Calculated properties

## W7Mo5 (C2/m), (100) surface, 20.0 Å film
hybrid DFT (HSE06) results
remark: doubtful: it includes the strain energy of another functional's geometry
surface energy γ: 3.53 J/m^2

## W2Si (I4/mcm), Ga substituting for Si, 1 in 8
hybrid DFT (HSE06) results
D(E) averaged from about 0.4 eV below to about 0.4 eV above E_F: 0.462 states/eV per atom

## Ge1 Se1, Al incorporated on the Ge sublattice in a sheet, Al doping level: 3.7%
DFT-LDA results
calculated electronic gap between occupied and empty levels: 0.712 eV

## C1 Sn7 (P-4m2, No. 115)
DFT (PBEsol) results
mean atomic volume: 29.2 Å³/atom

## IrNi3Si4 (R3), Mn substituting for Ni, 1 in 12
MACE-MPA-0 (machine-learned potential) results
substitutional energy: -0.19 eV

## Ba2 Mg3 Pt2 (C2/m, No. 12), (110) surface, 8.0-Å-thick slab
DFT (r2SCAN) results
mean distance to the closest neighbouring atom: 2.752 Å
separation of the film's two opposite outermost atomic planes: 7.233 Å
shortest nearest-neighbor distance: 2.618 Å

## La2Zr3Zn2 (R3m), (11-20) surface, 12.7 Å film
HSE12s results
D(E) averaged from about 0.2 eV below to about 0.2 eV above E_F: 0.764 states/eV per atom

## Al2 Co3 Mo1 (P4/mmm, No. 123), (110) surface, 7.7-Å-thick slab
DFT (r2SCAN) results
calculated E_g: 0.00 eV

## Pd1 Pt2 (I4/mmm, No. 139), (110) surface, 7.8-Å-thick slab
DFT (PBEsol) results
D(E) averaged from about 0.2 eV below to about 0.2 eV above E_F: 1.796 states/eV per atom

## La2Fe2Al2C (C2/m), K substituting for La, 1 in 8
DFT (r2SCAN) results
substitutional energy: 3.02 eV

## Ca2 Ni1 Pt3 Si4 (P-4m2, No. 115), neutral Si vacancy (site 3 of 3), 30-atom supercell, referenced to the pure elements
DFT (r2SCAN) results
defect formation energy: 2.28 eV

## Ru (R-3m, No. 166), (0001) surface, 17.1-Å-thick slab
rev-vdW-DF2 results
D(E) averaged from about 0.2 eV below to about 0.2 eV above E_F: 1.042 states/eV per atom

## Co5 V4 (I4/mmm, No. 139)
PET-OMat-S (machine-learned potential) results
bulk modulus: 215 GPa

## Ba2WO5 (Pnma)
hybrid DFT (HSE06) results
remark: doubtful: it includes the strain energy of another functional's geometry
formation energy from the elements: -2.73 eV/atom

## Ga1 Mn1 Ni1 Ru1 (F-43m, No. 216)
PBEsol+SOC results
D(E) averaged from about 0.2 eV below to about 0.2 eV above E_F: 0.624 states/eV per atom
maximum spin magnetic moment on a single atom: 3.161 μ_B
maximum on-site orbital magnetic moment (absolute value): 0.032 μ_B

## Co3 Fe1 N4 (P-43m, No. 215)
PET-OMat-S (machine-learned potential) results
mean atomic volume: 9.5 Å³/atom

## Fe2RuIr8 (C2/m)
DFT (r2SCAN) results
remark: not the ground state; doubtful: it includes the strain energy of another functional's geometry
energy of mixing ΔE_mix (reference states: Fe3Ir8 and Ru3Ir8, both in space group C2/m): 4.899 meV/atom

## TiTa6Nb2 (P-3m1)
BEEF-vdW results
mean atomic volume: 18.2 Å³/atom

## Fr2 Te3 Zn2 (C2/m, No. 12), (010) surface, 11.2-Å-thick slab
DFT (PBEsol) results
remark: doubtful: the cell's symmetry or starting geometry may have kept it from a lower structure
surface energy γ: 0.17 J/m^2

## YbCrO3 (Pnma)
TASK results
remark: 4f levels left out; 4f moments left out
maximum spin magnetic moment on a single atom: 2.998 μ_B
expt.: ordered moment = 2.8 μB (orthorhombic perovskite, for Cr, neutron diffraction)

## Hg1 Mg3 Se1 Te3 (R3m, No. 160)
PET-OMat-S (machine-learned potential) results
G_H: 13.21 GPa
aggregate Young's modulus Y (VRH): 35.20 GPa
highest phonon frequency at q = 0 for the cell used in the calculation: 278.9 1/cm
energy of mixing ΔE_mix (reference states: Mg3HgTe4 and Mg3HgSe4, both in space group P-43m): 7.138 meV/atom
VRH Poisson's ratio: 0.332
polycrystalline P-wave velocity: 3.377 km s⁻¹

## WRh (Pmma), (100) surface, 11.0 Å film
rev-vdW-DF2 results
remark: doubtful: it includes the strain energy of another functional's geometry
surface energy γ: 2.91 J/m^2

## Co4 Ni1 Pd1 (P-6m2, No. 187), (11-20) surface, 5.1-Å-thick slab
DFT (r2SCAN) results
net spin moment: 1.48 Bohr magnetons per atom

## Ga2 La3 Rh4 (C2/m, No. 12)
DFT (PBEsol) results
mean atomic volume: 20.4 Å³/atom